compound & case & method & remark & EB(Mo 3d5/2) (EF = 0, calibrated to one experimental line) [eV] & XPS chemical shift of Mo 3d5/2 from the substrate component [eV] & initial-state contribution to the Mo 3d5/2 core-level shift relative to the substrate peak [eV] & Mo 3d5/2 core-level shift from the substrate line (final-state part only) [eV] \\
\hline
(110) surface of molybdenum with a 2×1 superstructure of oxygen in threefold hollows at half-monolayer coverage & surface Mo atom (bonded to O, H and 10 Mo; 1.2 Å below the adsorbate-free surface's top heavy atom; one of 2 alike) beside reacted SiH2(NHtBu)2 (split into C8H21N2Si (on O) and H (on Mo)), coverage 0.55 × 10¹⁴ cm⁻² & r2SCAN ΔSCF on r2SCAN+rVV10 geometries & its lab check passed, but had no case like this; other products may be lower & 227.99 & 0.10 & 0.23 & -0.13 \\